With DFT-r2SCAN, we obtain for CaPdPtGa₂ (space group I4̄m2) an electric field gradient V_zz at Pt of -2.75 ×10²¹ V/m² and a platinum electric field gradient (EFG) asymmetry parameter of 0.00.
Calculations on Ba₄AuZn₂ (space group Cmcm) with DFT-r2SCAN yield an electric field gradient V_zz at Au of -11.2 ×10²¹ V/m², a gold electric field gradient (EFG) asymmetry parameter of 0.03, a size of the Au NMR quadrupolar coupling C_Q of 149 MHz and a frequency of the uppermost Au NQR line of 74.4 MHz.
Calculations on Ca11Au4In9 (space group Cmmm) with DFT-r2SCAN yield an electric field gradient V_zz at Au of 35.2 ×10²¹ V/m², a gold electric field gradient (EFG) asymmetry parameter of 0.48, a size of the Au NMR quadrupolar coupling C_Q of 465 MHz and a frequency of the uppermost Au NQR line of 241 MHz.
Calculations on MnRh₅Pt₂ (space group I4/mmm) with DFT-r2SCAN yield an electric field gradient V_zz at Pt of 2.69 ×10²¹ V/m² and a platinum electric field gradient (EFG) asymmetry parameter of 0.06.
Calculations on Hf₂ZrAu₄Sn₄ (space group I4̄2m) with DFT-r2SCAN yield an electric field gradient V_zz at Au of 5.28 ×10²¹ V/m², a gold electric field gradient (EFG) asymmetry parameter of 0.25, a size of the Au NMR quadrupolar coupling C_Q of 69.8 MHz and a frequency of the uppermost Au NQR line of 35.2 MHz.
With r²SCAN+rVV10, we obtain for Ba₄NS (space group C2/m) an electric field gradient V_zz at N of -0.68 ×10²¹ V/m², a nitrogen electric field gradient (EFG) asymmetry parameter of 0.18, a size of the N NMR quadrupolar coupling C_Q of 0.337 MHz, a frequency of the uppermost N NQR line of 0.268 MHz, an electric field gradient V_zz at S of 1.09 ×10²¹ V/m² and a sulfur electric field gradient (EFG) asymmetry parameter of 0.81.
With DFT-r2SCAN, we obtain for Y₂HfPt₃Si₄ (space group P4̄m2) an electric field gradient V_zz at Hf of 1.38 ×10²¹ V/m², a size of the Hf NMR quadrupolar coupling C_Q of 113 MHz and a frequency of the uppermost Hf NQR line of 24.1 MHz.
With DFT-r2SCAN, we obtain for PtAuSn₂ (space group P3̄m1) an electric field gradient V_zz at Pt of -8.17 ×10²¹ V/m², a platinum electric field gradient (EFG) asymmetry parameter of 0.00, an electric field gradient V_zz at Au of -22.0 ×10²¹ V/m², a gold electric field gradient (EFG) asymmetry parameter of 0.00, a size of the Au NMR quadrupolar coupling C_Q of 291 MHz and a frequency of the uppermost Au NQR line of 145 MHz.
With DFT-r2SCAN, we obtain for Mg3IrGa3Ge2 (space group P-62m) an electric field gradient V_zz at Ir of 12.4 ×10²¹ V/m² and an iridium electric field gradient (EFG) asymmetry parameter of 0.00.
Calculations on Cs₄AuIBr₂ (space group P2/m) with r²SCAN+rVV10 yield an electric field gradient V_zz at Au of 1.00 ×10²¹ V/m², a gold electric field gradient (EFG) asymmetry parameter of 0.80, a size of the Au NMR quadrupolar coupling C_Q of 13.3 MHz and a frequency of the uppermost Au NQR line of 7.33 MHz.
Calculations on Ca11Au4Sn9 (space group Cmmm) with DFT-r2SCAN yield an electric field gradient V_zz at Au of 21.8 ×10²¹ V/m², a gold electric field gradient (EFG) asymmetry parameter of 0.51, a size of the Au NMR quadrupolar coupling C_Q of 288 MHz and a frequency of the uppermost Au NQR line of 150 MHz.
With DFT-r2SCAN, we obtain for La₅Au₃ (space group P6₃/mcm) an electric field gradient V_zz at Au of -11.4 ×10²¹ V/m², a gold electric field gradient (EFG) asymmetry parameter of 0.80, a size of the Au NMR quadrupolar coupling C_Q of 150 MHz and a frequency of the uppermost Au NQR line of 82.9 MHz.
With DFT-r2SCAN, we obtain for La₂PtCu₅ (space group Cmcm) an electric field gradient V_zz at Pt of 28.3 ×10²¹ V/m² and a platinum electric field gradient (EFG) asymmetry parameter of 0.34.
With DFT-r2SCAN, we obtain for La₃IrZn₃ (space group C2/m) an electric field gradient V_zz at Ir of -25.4 ×10²¹ V/m², an iridium electric field gradient (EFG) asymmetry parameter of 0.01, a size of the Ir NMR quadrupolar coupling C_Q of 502 MHz and a frequency of the uppermost Ir NQR line of 251 MHz.
With DFT-r2SCAN, we obtain for Sc₃TaIr₄ (space group I4/mmm) an electric field gradient V_zz at Ir of -8.48 ×10²¹ V/m², an iridium electric field gradient (EFG) asymmetry parameter of 0.82, a size of the Ir NMR quadrupolar coupling C_Q of 167 MHz and a frequency of the uppermost Ir NQR line of 92.6 MHz.
With DFT-r2SCAN, we obtain for Nb₄AuSiC₂ (space group P6̄m2) an electric field gradient V_zz at Au of -35.5 ×10²¹ V/m², a gold electric field gradient (EFG) asymmetry parameter of 0.00, a size of the Au NMR quadrupolar coupling C_Q of 470 MHz and a frequency of the uppermost Au NQR line of 235 MHz.
Calculations on CaLaNi₂Pt₆B₂ (space group Cmmm) with DFT-r2SCAN yield an electric field gradient V_zz at B of -0.27 ×10²¹ V/m², a boron electric field gradient (EFG) asymmetry parameter of 0.51, a size of the B NMR quadrupolar coupling C_Q of 0.266 MHz and a frequency of the uppermost B NQR line of 0.139 MHz.
With DFT-r2SCAN, we obtain for La₈Ir₂In (space group C2/m) an electric field gradient V_zz at Ir of 15.1 ×10²¹ V/m², an iridium electric field gradient (EFG) asymmetry parameter of 0.97, a size of the Ir NMR quadrupolar coupling C_Q of 298 MHz, a frequency of the uppermost Ir NQR line of 171 MHz, an electric field gradient V_zz at In of 3.66 ×10²¹ V/m² and an indium electric field gradient (EFG) asymmetry parameter of 0.62.
With r²SCAN+rVV10, we obtain for Hg₂ZnBr₆ (space group C2/c) an electric field gradient V_zz at Hg of -30.0 ×10²¹ V/m², a mercury electric field gradient (EFG) asymmetry parameter of 0.39, a size of the Hg NMR quadrupolar coupling C_Q of 281 MHz and a frequency of the uppermost Hg NQR line of 144 MHz.
Calculations on PtCu2Au (space group Cmmm) with DFT-r2SCAN yield an electric field gradient V_zz at Au of 11.0 ×10²¹ V/m², a gold electric field gradient (EFG) asymmetry parameter of 0.98, a size of the Au NMR quadrupolar coupling C_Q of 146 MHz and a frequency of the uppermost Au NQR line of 84.0 MHz.
Calculations on EuIrGe₃ (space group I4mm) with DFT-r2SCAN yield an electric field gradient V_zz at Ir of -4.43 ×10²¹ V/m² and an iridium electric field gradient (EFG) asymmetry parameter of 0.03.
Calculations on YAu₂ZnAl₂ (space group P3̄m1) with DFT-r2SCAN yield an electric field gradient V_zz at Au of 11.2 ×10²¹ V/m², a gold electric field gradient (EFG) asymmetry parameter of 0.00, a size of the Au NMR quadrupolar coupling C_Q of 148 MHz and a frequency of the uppermost Au NQR line of 74.0 MHz.
Calculations on La₃PtAg (space group C2/m) with DFT-r2SCAN yield an electric field gradient V_zz at Pt of -25.0 ×10²¹ V/m² and a platinum electric field gradient (EFG) asymmetry parameter of 0.48.
With r²SCAN+rVV10, we obtain for BaYAuTe₃ (space group C2/m) an electric field gradient V_zz at Au of 8.87 ×10²¹ V/m², a gold electric field gradient (EFG) asymmetry parameter of 0.60, a size of the Au NMR quadrupolar coupling C_Q of 117 MHz and a frequency of the uppermost Au NQR line of 62.0 MHz.
With DFT-r2SCAN, we obtain for Ba2Au3Zn6 (space group P-62m) an electric field gradient V_zz at Au of 21.0 ×10²¹ V/m² and a gold electric field gradient (EFG) asymmetry parameter of 0.84.
Calculations on MoPt₁₄Cu (space group P4/mmm) with DFT-r2SCAN yield an electric field gradient V_zz at Mo of -0.43 ×10²¹ V/m², a size of the Mo NMR quadrupolar coupling C_Q of 0.228 MHz and a frequency of the uppermost Mo NQR line of 0.068 MHz.
With DFT-r2SCAN, we obtain for Sc₃IrZn (space group Cmcm) an electric field gradient V_zz at Ir of 2.23 ×10²¹ V/m², an iridium electric field gradient (EFG) asymmetry parameter of 0.71, a size of the Ir NMR quadrupolar coupling C_Q of 44.0 MHz and a frequency of the uppermost Ir NQR line of 23.7 MHz.
Calculations on Ti₄PtZn₃ (space group Pmma) with DFT-r2SCAN yield an electric field gradient V_zz at Pt of -13.4 ×10²¹ V/m² and a platinum electric field gradient (EFG) asymmetry parameter of 0.57.
Calculations on LaPt₂Au₃ (space group P6/mmm) with DFT-r2SCAN yield an electric field gradient V_zz at Au of 25.4 ×10²¹ V/m², a gold electric field gradient (EFG) asymmetry parameter of 0.66, a size of the Au NMR quadrupolar coupling C_Q of 336 MHz and a frequency of the uppermost Au NQR line of 180 MHz.
With DFT-r2SCAN, we obtain for Sr₅Ga₂N₄ (space group Cmce) an electric field gradient V_zz at Ga of 13.7 ×10²¹ V/m², a gallium electric field gradient (EFG) asymmetry parameter of 0.54, a size of the Ga NMR quadrupolar coupling C_Q of 56.6 MHz and a frequency of the uppermost Ga NQR line of 29.6 MHz.
With DFT-r2SCAN, we obtain for SrRhIrSn₂ (space group P4/nmm) an electric field gradient V_zz at Rh of 2.10 ×10²¹ V/m².
Calculations on Y₃InSe (space group Pnma) with r²SCAN+rVV10 yield an electric field gradient V_zz at In of 12.7 ×10²¹ V/m², an indium electric field gradient (EFG) asymmetry parameter of 0.40, a size of the In NMR quadrupolar coupling C_Q of 238 MHz, a frequency of the uppermost In NQR line of 39.1 MHz, an electric field gradient V_zz at Se of -1.30 ×10²¹ V/m² and a selenium electric field gradient (EFG) asymmetry parameter of 0.84.